Calculated properties

a-WO3 surface (4.1 OH nm⁻²) representing the native oxide of tungsten, reaction Hf(OtBu)4 → Hf(OtBu)3* + OtBu* (Hf(OtBu)4 = tetrakis(tert-butoxo)hafnium), 1.46 nm² surface unit cell, gas-phase pressure of 10 Pa | transition-state theory on r2SCAN+rVV10 (remark: this method missed its lab check on sticking probabilities; a higher saddle may lie on the way; one patch of a glass that a learned potential made; the product can fall back, so it assumes a further step that takes 1 s; with estimated vibrations) | log10 of the net rate per site in s⁻¹ at 150 °C, ignoring competing reactions -0.3 | log10 of the net rate per site in s⁻¹ at 250 °C, ignoring competing reactions -3.7 | log10 of the net rate per site in s⁻¹ at 350 °C, ignoring competing reactions -6.1 | log10 of the net rate per site in s⁻¹ at 450 °C, ignoring competing reactions -7.8
the gas-phase reaction Al(CH3CH(CH2)CH3)3 → Al(CH3CH(CH2)CH3)2(CH3) + CH3CHCH2 | r2SCAN+rVV10//PBE0-D3(BJ) (remark: the same calculation in ωB97M-V missed its lab check on main-group barriers) | one-step enthalpy of activation, 298 K 129.4 kJ mol⁻¹